DFT results

| Formula | System | Functional | Remark | ¹⁷O quadrupole coupling constant (C_Q) [MHz] |
|---|---|---|---|---|
| low-density non-crystalline InGaZnO$_4$ (mass density 5.53 g/cm³) | O atom (bonded to 1 In and 2 Zn; 3.30 Å from the defect) at an O vacancy holding two H (charge +2; as one H on metal and a hydroxyl; the missing O was bonded to 4 In; nearest metals In at 2.3 Å, In at 2.3 Å, In at 2.3 Å, In at 2.6 Å and Ga at 3.6 Å) | HSE06 on r2SCAN geometries | such values missed their lab check; a learned potential made the glass | 4.62 |